DFT results

We ran HSE06 ΔSCF on an added C atom (bonded to 1 C at 1.47 Å and 3 Si at 1.78 to 1.84 Å; 6.6 Å into the 4H-SiC from the interface at the Si face (0001) of 4H-SiC) at interstitial C (charge -2; 6.6 Å into the 4H-SiC from the interface at the Si face (0001) of 4H-SiC) in a stack of SiO2/4H-SiC stack with (0001) and (000-1) interfaces (remark: atoms' shifts narrowly missed their lab check; one small model of the interface) and found that its C 1s XPS chemical shift from the mean binding energy in the defect-free 4H-SiC interior is -1.78 eV.

When the band of the Ge-H stretch of GeH bonded to three Si (one mode per cell) at the reacting site after the step NH3(g) → NH2* + H* (at neighbouring atoms of two dimers in one row (bare Ge and bare Ge)) on bare Si(001) slab with the (2×1) reconstruction (2.4 nm² cell) is calculated with PBEsol (remark: not checked against measurements; the product may have lower forms; rough, from few k-points), the per-cell infrared absorption intensity summed over x and y in the surface plane is 8.9 km/mol.

We ran r²SCAN+rVV10//rev-vdW-DF2 on SiH2I2 adsorbed on Si-terminated NbSi2(10-12) precovered with 7.8 CH3 per nm² (1.53 nm² cell) (remark: the same calculation in rev-vdW-DF2 missed its lab check on clean surfaces; the surface itself rearranges; an adsorbed state may be short-lived; it may split as it lands; an adsorbate has partly split; may include a further rebuilding of the surface; it binds differently on the clean surface) and found that its change in adsorption energy relative to the clean surface (positive = weaker binding) is 1.22 eV.

We ran r2SCAN on an O atom (bonded to 3 In and 1 Zn; 2.45 Å from the defect) at an O vacancy holding one H (charge -1; as H on metal; the missing O was bonded to 1 In, 1 Ga and 2 Zn; nearest metals Ga at 1.8 Å, Zn at 1.8 Å, In at 2.4 Å, Zn at 2.4 Å and Ga at 2.6 Å) in amorphous In-Ga-Zn oxide (In:Ga:Zn = 3:2:1) (remark: not checked against measurements; a learned potential made the glass; it may ionize in a larger cell; metals trap two of the electrons, and in HSE06 such forms are almost never as stable as charge +1; without the cell's charged background, about 0.2 eV higher per unit of positive charge; with the core hole its sign may differ) and found that its initial-state chemical shift of the O 1s binding energy from its mean in the defect-free film is 0.20 eV and its O 1s BE shift (initial state only, same atom, defective minus pristine) is 0.27 eV.

When cadmium-doped wurtzite ZnO (8.33% of cation sites) ((0001) film at +2% biaxial strain, one quasi-random Zn44Cd4O48 cell, lowest unconstrained path found for polarization reversal in 48 formula units) is calculated with r²SCAN+rVV10 (remark: not checked against measurements), the ferroelectric switching energy barrier is 54.8 meV per formula unit.

We ran r2SCAN on vacancy-assisted Zn migration in hexagonal vanadium mononitride (#187) (on N's site, paired with a vacancy of N) (remark: not checked against measurements; an upper bound; a structure wasn't relaxed in its final electronic state; activation energies built on it missed their lab check) and found that its Em in the (001) plane is 3.00 eV, its upper bound on the barrier to 3D long-range migration, Em is 4.18 eV and its highest saddle-point energy for solute jumps, relative to the most stable solute–vacancy pair is 0.27 eV.

We ran one-shot HSE06 on r²SCAN+rVV10 orbitals and geometries on the 7-cation-layer free-standing (0001) slab of hexagonal wurtzite ZnO (P63mc) (2×2 cell, with 2 × (OH⁻ added on the positive face and H⁺ added on the negative face), doped with 1 Mg for Zn per 36 Å² cell, dopants in the outermost cation layer at the polarization's negative face) (remark: not checked against measurements; sensitive to the arrangement of H; the k-mesh can miss a band edge) and found that its ionization energy at the positive polar face is 5.31 eV, its ionization energy (IE) at the face with negative polarization charge is 5.64 eV, its electron affinity (positive polarization face) is 2.70 eV, its electron affinity (EA) on the face with negative polarisation charge is 3.02 eV and its computed bandgap (counting any surface states) is 2.62 eV.

When a pair made of Ta on the Hf site and Mg on the Hf site in polar orthorhombic hafnia (#29) (in its lowest form at each charge) is calculated with r2SCAN (remark: the supercell may bias an open shell's anisotropy; not checked against measurements), the strain derivative of the defect formation energy, dE_f/dε, for biaxial tension in the (001) plane, q = -2, EF at the VBM is 4 meV/% and the slope of defect formation energy vs. tensile strain, uniaxial stress along [100], charge -2, Fermi level at the valence band edge is 47 meV/%.

When Al(N(CH3)2)(acac) adsorbed on Al-terminated Ni2Al3(10-11) (acac: acetylacetonate) is calculated with RPBE//rev-vdW-DF2 (remark: the same calculation in rev-vdW-DF2 missed its lab check), the E_f [Al(s)/CH4(g)/H2O(g)/NH3(g)/H2(g) references] is 5.95 eV.

When the recoil ejection of Zn(OH2) from the surface of rearranged form of amorphous InGaZnO4 with OH, then modified (added HF: 5.2 per nm²) (kick along the outward normal to the group Zn(OH2) as a whole, which has 2 Zn-O and 2 Zn-F bonds to the surface and whose Zn lies 2.09 Å below the highest atom, 1.16 nm² cell at 0 K, one trajectory after a recoil of 14.45 eV) is calculated with r²SCAN molecular dynamics (remark: may be off, as the trajectory didn't conserve energy well; a learned potential made the glass), the potential energy change at 8.8 fs is 0.56 eV, the potential energy change at 17.8 fs is 1.73 eV, the potential energy change at 28.3 fs is 3.45 eV, the potential energy change at 38.8 fs is 5.49 eV, the potential energy change at 52.3 fs is 7.74 eV and the potential energy change at 68.8 fs is 9.20 eV.

When cubic cadmium selenide (#216) (in tension along [111], other stresses relaxed) is calculated with r2SCAN, the relative change in volume ΔV/V0 under 1% tensile strain is 0.4 %, the relative change in volume ΔV/V0 under 2.5% tensile strain is 0.9 %, the relative change in volume ΔV/V0 under 5% tensile strain is 1.9 %, the relative change in volume ΔV/V0 under 7.5% tensile strain is 3.0 %, the relative change in volume ΔV/V0 under 10% tensile strain is 4.1 % and the relative change in volume ΔV/V0 under 12.5% tensile strain is 5.5 %.

We ran HSE06 on r²SCAN geometries on an O atom (bonded to 2 In and 2 Zn at 1.98 to 2.13 Å) in amorphous multicomponent oxide with In, Ga and Zn cations in a mole ratio of 3:1:1 (defect-free, quenched sample 5) (remark: such values missed their lab check; a learned potential made the glass) and found that its ¹⁷O QCC (C_Q) is -2.00 MHz.